Simulation summary

Calculations on a neutral Ce vacancy (14-fold site) in B6Ce5Fe2 (No. 166) (52-atom supercell, referenced to the pure elements) with HSE06 (remark: doubtful: it includes the strain energy of another functional's geometry) yield a formation energy of 1.9 eV.
With r2SCAN, we obtain for a neutral vanadium antisite on the Mo site in MoV5 (No. 164) (vanadium-rich, 36 atoms/cell) a formation energy of 0.0 eV.
Calculations on a neutral P vacancy in CaMgP (I4/mmm) (30-atom cell, from the pure elements) with HSE06 (remark: doubtful: it includes the strain energy of another functional's geometry) yield a formation energy of 3.7 eV.
With HSE06, we obtain for a neutral Cu antisite on the Ta site in CuGe2Ta (No. 129) (32-atom supercell, referenced to the pure elements) (remark: doubtful: it includes the strain energy of another functional's geometry) a formation energy of 2.3 eV.
With PBEsol, we obtain for a neutral Rh interstitial in BaIrO6Rh (No. 149) (27-atom supercell, referenced to the pure elements) (remark: doubtful: two programs disagree under PBEsol) a formation energy of -0.6 eV.
Calculations on a neutral Ag vacancy (site 1 of 3) in Ag5F6 (No. 12) (silver-rich, 33 atoms/cell) with HSE06 (remark: doubtful: it includes the strain energy of another functional's geometry) yield a formation energy of 1.3 eV.
With r2SCAN+SOC, we obtain for a neutral Cd vacancy in Ag2CdGeS4 (I-42m) (32-atom cell, from the pure elements) (remark: doubtful: it includes the strain energy of another functional's geometry) a formation energy of 3.0 eV.
With r2SCAN+D3(BJ), we obtain for a neutral As vacancy (next to 3 Al and 1 In) in AlAs3GaIn (No. 156) (24-atom supercell, referenced to the pure elements) (remark: doubtful: it includes the strain energy of another functional's geometry) a formation energy of 3.9 eV.
With PBEsol, we obtain for a neutral Cu vacancy in Al10Cu2Mo3W (No. 65) (32-atom supercell, referenced to the pure elements) a formation energy of 1.5 eV.
With PET-OMat-S (machine-learned potential), we obtain for a neutral Se antisite on the Hg site (next to 4 Te) in Hg2SeTe (No. 160) (32-atom supercell, referenced to the pure elements) (remark: doubtful) a formation energy of 1.1 eV.
With r2SCAN+rVV10, we obtain for a neutral Cr antisite on the Cu site in Al2CrCuIr2Zr2 (No. 115) (32-atom supercell, referenced to the pure elements) (remark: doubtful: it includes the strain energy of another functional's geometry) a formation energy of 0.3 eV.
Calculations on a neutral Se vacancy (site 5 of 8) in Hf4Se8Te2Zr (No. 156) (45-atom supercell, referenced to the pure elements) with rev-vdW-DF2 (remark: doubtful: it includes the strain energy of another functional's geometry) yield a formation energy of 3.3 eV.
Calculations on a neutral Zr antisite on the Ti site (site 1 of 3) in N6NbTi3Zr2 (No. 6) (24-atom supercell, referenced to the pure elements) with PBEsol yield a formation energy of 0.1 eV.
With HSE06, we obtain for a neutral Se vacancy (site 4 of 7) in CdSe7Zn6 (No. 160) (42-atom supercell, referenced to the pure elements) (remark: doubtful: it includes the strain energy of another functional's geometry) a formation energy of 3.7 eV.
Calculations on a neutral Ir antisite on the Ni site in Ir6NiRu (No. 123) (32-atom supercell, referenced to the pure elements) with PET-OMat-S (machine-learned potential) yield a formation energy of -0.2 eV.
Calculations on a neutral Pt vacancy (site 3 of 4) in NbPt9Zn2 (P4/mmm) (24-atom cell, from the pure elements) with PBEsol yield a formation energy of 1.9 eV.
With rev-vdW-DF2, we obtain for a neutral Ta vacancy (site 3 of 3) in As2P3Ta5 (No. 187) (30-atom supercell, referenced to the pure elements) (remark: doubtful: it includes the strain energy of another functional's geometry) a formation energy of 4.2 eV.
With PBEsol, we obtain for a neutral Cd vacancy (site 2 of 5) in Cd5S4Se2Zn (No. 8) (24-atom supercell, referenced to the pure elements) (remark: doubtful) a formation energy of 3.5 eV.
Calculations on a neutral Al vacancy in Al12V (No. 204) (aluminum-rich, 52 atoms/cell) with r2SCAN (remark: doubtful) yield a formation energy of 1.2 eV.
Calculations on a neutral interstitial H atom in GeNa2O5Ti (No. 129) (36-atom supercell, referenced to the pure elements) with vdW-DF (remark: doubtful: it includes the strain energy of another functional's geometry) yield a formation energy of 2.3 eV.
Calculations on a neutral Ba antisite on the Au site in Ag4AuBa5 (No. 123) (40-atom supercell, referenced to the pure elements) with PBEsol yield a formation energy of 2.1 eV.
Calculations on a neutral interstitial H atom in AlRh6V (No. 123) (32-atom supercell, referenced to the pure elements) with rMS-RPBEl (remark: doubtful: it includes the strain energy of another functional's geometry) yield a formation energy of 0.2 eV.
Calculations on a neutral Li vacancy in LiLuNiSn (No. 216) (32-atom supercell, referenced to the pure elements) with WC (remark: doubtful: it includes the strain energy of another functional's geometry) yield a formation energy of 0.3 eV.
With TM, we obtain for a neutral Mg vacancy (9-fold site) in Mg8Pd2Sn3 (No. 65) (26-atom supercell, referenced to the pure elements) (remark: doubtful: it includes the strain energy of another functional's geometry) a formation energy of 0.9 eV.